Computed values

| Formula | Space group | System | Theory | Remark | Result |
|---|---|---|---|---|---|
| TaRuGe | P-6m2 | - | SCAN | - | E_f -0.45 eV atom⁻¹ |
| ordered GaAs0.25P0.25Sb0.5 | I-4 | +1.5% uniaxial strain along [100], other dimensions held | PET-OMAD-S (machine-learned potential) | - | strain energy per atom 1.553 meV atom⁻¹; uniaxial stress (+ tensile, − compressive) 1.342 GPa |
| GdAuF6 | R-3 | - | r2SCAN | doubtful: it relaxed to a cell whose proportions differ from the given one's by over 8% | minimum optical phonon frequency ω_min at the Γ point (imaginary modes negative) 100.1 cm⁻¹ |
| Cu2HgSiSe4 | I-42m | -1.5% biaxial strain in the (001) plane | OFR2 | - | strain energy per atom 2.200 meV atom⁻¹; mean in-plane stress σ_∥ (positive = tensile) -1.104 GPa |
| CsRbHOBr | Cm | - | SevenNet-l3i5 (machine-learned potential) | - | E_f -1.50 eV atom⁻¹ |
| ThOsH6 | R-3m | at 2 GPa | PBEsol0 | - | calculated band gap 3.90 eV |
| Al6P5As | C222 | at 1 GPa | r2SCAN | - | minimum optical phonon frequency ω_min at the Γ point (imaginary modes negative) 120.5 cm⁻¹; lattice thermal conductivity at room temperature, averaged over x, y and z 51.81 W m⁻¹ K⁻¹; average κ_L at room temperature (isotopically pure) 51.81 W m⁻¹ K⁻¹ |
| NaAg3ZrS4 | P-43m | - | HSE06 | - | bulk modulus 31 GPa |